Calculated properties

Q: What does transition-state theory on PBEsol give for a single W adatom on Al(111) with In in a quarter of its top layer (remark: not checked against measurements; the adatom is metastable, as it's lower once it enters or rearranges the surface; functionals disagree on its spin; the added element's arrangement is assumed; the prefactor is assumed, and may be tenfold off)?
A: The atomic exchange rate per path, adatom with surface atom, at 25 °C is 26 s⁻¹, the atomic exchange rate per path, adatom with surface atom, at 100 °C is 6300 s⁻¹, the atomic exchange rate per path, adatom with surface atom, at 250 °C is 3.6e+06 s⁻¹ and the atomic exchange rate per path, adatom with surface atom, at 400 °C is 1.3e+08 s⁻¹.

Q: What does transition-state theory on PBEsol with r2SCAN+rVV10's prefactor give for a single Co adatom on Cu(100) with Bi in a quarter of its top layer (remark: not checked against measurements; the adatom is metastable, as it's lower once it enters or rearranges the surface; the added element's arrangement is assumed; the prefactor is assumed, and may be tenfold off; only a scale, as the barrier is under 3 kT)?
A: The atomic exchange rate per path, adatom with surface atom, at 250 °C is 2.4e+11 s⁻¹ and the atomic exchange rate per path, adatom with surface atom, at 400 °C is 4.3e+11 s⁻¹.

Q: What does transition-state theory on RPBE with r2SCAN+rVV10's prefactor give for an individual Cu atom on the (100) surface of Au (remark: the same calculation in r2SCAN+rVV10 missed its lab check on barriers; the prefactor is assumed, and may be tenfold off)?
A: The atomic exchange rate per path, adatom with surface atom, at 25 °C is 2.5e+09 s⁻¹, the atomic exchange rate per path, adatom with surface atom, at 100 °C is 1.1e+10 s⁻¹, the atomic exchange rate per path, adatom with surface atom, at 250 °C is 6.2e+10 s⁻¹ and the atomic exchange rate per path, adatom with surface atom, at 400 °C is 1.6e+11 s⁻¹.